Calculated properties

r2SCAN+rVV10 gives a shorted capacitor of polar (Pca21) Hf0.5Zr0.5O2 (111) between W-ended WN(0001) electrodes (6 cation planes thick, ordered alloy, NiAs-type WN strained to fit the film, abrupt single-domain model, polarization counted from cubic fluorite) (remark: not checked against measurements) a P⊥ (E = 0, mid-film structure, vs. cubic fluorite) of 38.9 μC/cm², an electric displacement at the centre of the film of 40.9 μC/cm², an out-of-plane strain at the film centre with respect to bulk constrained to the same in-plane lattice of -0.2 % and a mean out-of-plane polar shift between the cation and anion sublattices in the bulk of 0.17 Å. r2SCAN+rVV10 predicts that a shorted capacitor of polar (Pca21) ZrO2 (001) between CoAl(110) electrodes (8 cation planes thick, CsCl-type CoAl strained to fit the film, abrupt single-domain model, polarization counted from cubic fluorite) (remark: not checked against measurements; the electrode is strained by up to 6.5%) has a P⊥ (E = 0, mid-film structure, vs. cubic fluorite) of 65.4 μC/cm² and an out-of-plane strain at the film centre with respect to bulk constrained to the same in-plane lattice of -0.5 %. r2SCAN+rVV10 predicts that a zero-bias MIM junction of FE ZrO₂(001) (Pca2_1) with Ti(0001) on both sides (t = 8 cation layers, hcp Ti strained to film, monodomain, abrupt interfaces, P = 0 for cubic fluorite) (remark: not checked against measurements; the film became distorted at an interface) has a P⊥ (E = 0, mid-film structure, vs. cubic fluorite) of 51.0 μC/cm², an electric displacement at the centre of the film of 50.8 μC/cm², an out-of-plane strain at the film centre with respect to bulk constrained to the same in-plane lattice of 0.2 % and a mean out-of-plane polar shift between the cation and anion sublattices in the bulk of 0.29 Å. r2SCAN+rVV10 predicts that a shorted capacitor of wurtzite GaN (0001) between NiAl(110) electrodes (8 cation planes thick, CsCl-type NiAl strained to fit the film, abrupt single-domain model) (remark: not checked against measurements; a band edge is near the Fermi level in r2SCAN+rVV10, so carriers may spill into the film) has a P⊥ (E = 0, mid-film structure, vs. layered hexagonal) of 135.9 μC/cm² and an electric displacement at the centre of the film of 138.4 μC/cm². r2SCAN+rVV10 predicts that a wurtzite Al₀.₆₇Sc₀.₃₃N(0001) thin-film capacitor with its top and bottom Pt(111) electrodes shorted together (8 cation planes thick, ordered alloy with zigzag chains of the rarer cation, fcc Pt strained to fit the film, abrupt single-domain model, with 1/3 N removed and 1/3 O added for each outermost cation at its top interface, polarized away from the top interface) (remark: not checked against measurements) has a P⊥ (E = 0, mid-film structure, vs. layered hexagonal) of 107.7 μC/cm², an electric displacement at the centre of the film of 108.3 μC/cm², an out-of-plane strain at the film centre with respect to bulk constrained to the same in-plane lattice of 0.1 % and a mean out-of-plane polar shift between the cation and anion sublattices in the bulk of 0.50 Å. r2SCAN+rVV10 predicts that a tetragonal PbTiO₃(001) film (space group P4mm) between two short-circuited IrO₂-terminated SrIrO₃(001) electrodes (monodomain ferroelectric of 17 cation planes with PbO terminations, cubic-perovskite-type SrIrO₃ epitaxially strained to it, atomically sharp interfaces) (remark: not checked against measurements; a band edge is near the Fermi level in r2SCAN+rVV10, so carriers may spill into the film) has a zero-field polarization along the film normal for the mid-film geometry of 75.7 μC/cm² and an electric displacement at the centre of the film of 73.7 μC/cm². r2SCAN+rVV10 gives a shorted capacitor of tetragonal (P4mm) PbTiO3 (001) between SrO-ended SrRuO3(001) electrodes (17 cation planes thick, ending in TiO2, cubic perovskite SrRuO3 strained to fit the film, abrupt single-domain model, with Al in place of all the outermost cations at its top interface, polarized toward the top interface) (remark: not checked against measurements; carriers spilled into the film in r2SCAN+rVV10, so barriers and fields reflect a pinned band edge, not the interface) a zero-field polarization along the film normal for the mid-film geometry of 78.1 μC/cm² and an electric displacement at the centre of the film of 76.3 μC/cm². r2SCAN+rVV10 predicts that a shorted W(110)/t-ZrO₂(100) (P42/nmc)/W(110) capacitor (8 cation planes thick, clamped to the polar phase's lattice, pseudocubic indices, fourfold axis in the plane along the polar phase's long axis, bcc W strained to fit the film, abrupt single-domain model) (remark: not checked against measurements) has a P⊥ (E = 0, mid-film structure, vs. cubic fluorite) of 3.1 μC/cm², an electric displacement at the centre of the film of 3.3 μC/cm² and an out-of-plane strain at the film centre with respect to bulk constrained to the same in-plane lattice of 0.1 %. r2SCAN+rVV10 predicts that a zero-bias MIM junction of FE Hf₀.₅Zr₀.₅O₂(111) (Pca2_1) with Ru(0001) on both sides (6 cation planes thick, ordered alloy, hcp Ru strained to fit the film, abrupt single-domain model, polarization counted from cubic fluorite, with 1/2 O removed for each outermost cation at its top interface, polarized toward the top interface) (remark: not checked against measurements) has a P⊥ (E = 0, mid-film structure, vs. cubic fluorite) of 29.3 μC/cm², an electric displacement at the centre of the film of 28.8 μC/cm², an out-of-plane strain at the film centre with respect to bulk constrained to the same in-plane lattice of 0.2 % and a mean out-of-plane polar shift between the cation and anion sublattices in the bulk of 0.17 Å. r2SCAN+rVV10 gives a shorted capacitor of tetragonal (P4mm) PbTiO3 (001) between Pt(001) electrodes (9 cation planes thick, ending in TiO2, fcc Pt strained to fit the film, abrupt single-domain model) (remark: not checked against measurements; the film is so thin that its interfaces distort its middle; a band edge is near the Fermi level in r2SCAN+rVV10, so carriers may spill into the film) a zero-field polarization along the film normal for the mid-film geometry of 73.8 μC/cm² and an electric displacement at the centre of the film of 71.6 μC/cm². r2SCAN+rVV10 predicts that a zero-bias MIM junction of FE Hf₀.₅Zr₀.₅O₂(001) (Pca2_1) with W(110) on both sides (8 cation planes thick, ordered alloy, bcc W strained to fit the film, abrupt single-domain model, polarization counted from cubic fluorite, with 1/2 O removed and 1/2 F added for each outermost cation at its top interface, polarized away from the top interface) (remark: not checked against measurements) has a P⊥ (E = 0, mid-film structure, vs. cubic fluorite) of 61.1 μC/cm², an electric displacement at the centre of the film of 62.4 μC/cm², an out-of-plane strain at the film centre with respect to bulk constrained to the same in-plane lattice of -0.3 % and a mean out-of-plane polar shift between the cation and anion sublattices in the bulk of 0.29 Å. r2SCAN+rVV10 gives a shorted GaN thin-film capacitor (wurtzite structure, (0001) orientation) with TiB₂(0001) electrodes terminated by boron (8 cation layers thick, AlB₂-type TiB₂ strained to match the film, abrupt interfaces, single domain) (remark: not checked against measurements; the electrode is strained by up to 5.2%; carriers spilled into the film in r2SCAN+rVV10, so barriers and fields reflect a pinned band edge, not the interface) a P⊥ (E = 0, mid-film structure, vs. layered hexagonal) of 137.1 μC/cm² and an electric displacement at the centre of the film of 141.3 μC/cm². r2SCAN+rVV10 predicts that the short-circuited Ag/PbTiO₃/Ag heterostructure (tetragonal P4mm film, all layers (001)-oriented) (17 cation planes thick, ending in PbO, fcc Ag strained to fit the film, abrupt single-domain model) (remark: not checked against measurements; the electrode is strained by up to 5.0%; a band edge is near the Fermi level in r2SCAN+rVV10, so carriers may spill into the film) has a zero-field polarization along the film normal for the mid-film geometry of 63.2 μC/cm². r2SCAN+rVV10 predicts that a shorted capacitor of tetragonal (P4mm) BaTiO3 (001) between SrO-ended SrRuO3(001) electrodes (17 cation planes thick, ending in TiO2, at -1% biaxial strain, cubic perovskite SrRuO3 strained to fit the film, abrupt single-domain model) (remark: not checked against measurements; a band edge is near the Fermi level in r2SCAN+rVV10, so carriers may spill into the film) has a zero-field polarization along the film normal for the mid-film geometry of 28.5 μC/cm². r2SCAN+rVV10 predicts that an MFM capacitor at V = 0 (film: Pca21 Hf₀.₅Zr₀.₅O₂ (001), both electrodes: NbN (111) with Nb termination) (cation-ordered monodomain film of 8 cation layers, rocksalt NbN electrodes strained to the film lattice, sharp interfaces, P relative to cubic fluorite) (remark: not checked against measurements; an electrode reconstructed) has a P⊥ (E = 0, mid-film structure, vs. cubic fluorite) of 48.2 μC/cm², an electric displacement at the centre of the film of 46.5 μC/cm² and an out-of-plane strain at the film centre with respect to bulk constrained to the same in-plane lattice of 0.1 %. r2SCAN+rVV10 gives a tetragonal PbZr₀.₅Ti₀.₅O₃(001) film (space group P4mm) between two short-circuited MoO₂-terminated SrMoO₃(001) electrodes (17 cation planes thick, ending in PbO, ordered alloy, cubic perovskite SrMoO3 strained to fit the film, abrupt single-domain model) (remark: not checked against measurements; carriers spilled into the film in r2SCAN+rVV10, so barriers and fields reflect a pinned band edge, not the interface) a zero-field polarization along the film normal for the mid-film geometry of 76.5 μC/cm².